Simulation summary

r2SCAN gives CaWN2 (space group #194) (anion: N) a hydrolysis reaction energy ΔE for NH3 generation of -1.69 eV per H₂O.
r2SCAN gives Ta5C4N (space group #87) (anion: N) a hydrolysis reaction energy ΔE for NH3 generation of -1.04 eV per H₂O.